Simulation summary

SrY₂Te₄ [No. 122] by DD-RSH-CAM with spin-orbit coupling => calculated band gap 1.64 eV
Zn₄Ga₃Al₅O₁₆ [No. 155] by HSE06 => calculated band gap 5.28 eV
Ac₃Cu₄Si₄ [No. 71] by r²SCAN => bulk modulus 87 GPa
αII-VO(PO₄) by HSE06 => calculated least direct gap 3.72 eV
K₄ZnSe₃ [No. 11] by r²SCAN+rVV10 => shear modulus 9 GPa, Young's modulus 24 GPa
V₂MoO₈ [No. 35], start: r²SCAN by GW (G0W0 from r²SCAN) => calculated band gap 2.19 eV
BaPtSi [No. 109] by r²SCAN => net moment 0.00 μB/atom
GeAsS₃F [No. 12] by r²SCAN+rVV10 => volume 22.7 Å³/atom
MgTi2CN2 [P-3m1] by r²SCAN => shear modulus 177 GPa, Young's modulus 423 GPa
Rh₂AgSn [No. 225] by r²SCAN => net moment 0.00 μB/atom
KCuTe [No. 198] by PBEsol => net moment 0.00 μB/atom
Ta₂CN [No. 123] by RPBE => adsorption energy of H by RPBE -0.29 eV, adsorption energy of OH by RPBE -1.03 eV, adsorption energy of H less that of OH by RPBE 0.74 eV
2H-AgAlO₂, (101̄0) facet, slab: large by the study of adsorption in HSE06 (starting from r²SCAN's structures) => adsorption energy of CO by HSE06 -0.39 eV
Sc₄Ta₃C₇ [No. 166] by PBEsol => bulk modulus 233 GPa
NaBiS₂ [No. 15] by r²SCAN+rVV10 => volume 23.3 Å³/atom
VFeOsAl [No. 216] by r²SCAN => energy of formation -0.41 eV/atom
FeNi2Cu [P4/mmm] by r²SCAN => largest atomic moment 3.19 μB, magnetisation 1.19 T, size of the spin polarisation at Fermi level 54 %, lead of parallel spins over the best other order 44 meV per magnetic atom
Ga2GeSiSe2 [R3m] by r²SCAN+rVV10 => energy of formation -0.45 eV/atom
Cs₄BeGa₃Ti₃O₁₂(AsO₄) [No. 1] by HSE06 => net moment 0.00 μB/atom
La₉Rh₂Te₇ [No. 71] by r²SCAN+rVV10 => energy of formation -1.57 eV/atom
Zr₃Si₃TeSe₂ [No. 35] by r²SCAN+rVV10 => energy of formation -1.11 eV/atom
ZrCu2As2 [P-3m1], (01-12) surface by r²SCAN => work function 4.41 eV
Pb₃Zr₂TiO₉ [No. 156] by r²SCAN => static permittivity 118.0
Ag₅Al₂O₄ [No. 164], (0001) facet by r²SCAN => surface energy 0.98 J/m2
alpha-ScO(OH) [No. 62] by r²SCAN+rVV10 => mean surface energy of the equilibrium shape 1.26 J/m², share of the equilibrium shape on its main form of face 30 %, flatness of the equilibrium shape 1.2, elongation of the equilibrium shape 1.03, sphericity of the equilibrium shape 0.93, formation energy of a 5 nm particle -2.763 eV per atom
La17GdO24Cl6 [P2/m] by r²SCAN => energy of formation -3.55 eV/atom
Sc₂Fe₂RuAl [No. 12] by r²SCAN => bulk modulus 121 GPa
Ti₄Ni₃Pd₉ [No. 38] by r²SCAN => volume 14.0 Å³/atom
NbNiSi [No. 62] by r²SCAN => density 7.43 g/cm³, energy above competing phases -48 meV/atom, cohesive energy 5.99 eV/atom, states at Fermi level 0.61 per eV per atom
K₈Zn₈Mo₁₂O₄₇(O₂) [No. 1] by HSE06 => calculated band gap 4.78 eV
Ca₂Mg₁₂Mn₄Rh₉Pd₈ [No. 164], (0001) facet by r²SCAN => work function 2.44 eV
K₁₁La₁₃N₂S₂₃ [No. 6] by HSE06 => calculated band gap 1.08 eV